## BaPtP (P-6m2, #187)
r2SCAN results
volume: 24.2 Å³ per atom